a free-standing (100) film of 6 cation layers cut from α-PbO2-type (Pbcn) TiO2, indexed on a 4.5 × 5.5 × 4.9 Å cell, with 1 HF taken up on each face per 27 Å² cell; r²SCAN on r²SCAN+rVV10 geometries (remark: not checked against measurements; these methods wrongly put other TiO2 phases below rutile); energy relative to bulk rutile (P42/mnm) and isolated HF at 0 K 63.0 meV per cation; bulk energy of the corresponding polymorph with respect to rutile (P42/mnm) -19.5 meV per cation